First-principles data

The reaction Zn-O + NH3 → Zn-NH2 + H-O of one molecule with one Zn-O bond in amorphous Zn2SiO4 (at one 3.35 Å bond picked for a low transition state, with the attacked Zn bonded to 3 O, and the leaving O to 1 Si and 2 Zn at angles of 65°, 113° and 139° to the bond, with the molecule beside it, before it reacts) was studied in r²SCAN+rVV10 (remark: a learned potential made the glass; other bonds change too), where its distance from the attacked Zn to the leaving O equals 3.16 Å, its distance from the attacked Zn to the molecule's N equals 2.00 Å, its distance from the molecule's N to the transferred H equals 1.03 Å and its distance from the leaving O to the transferred H equals 2.21 Å.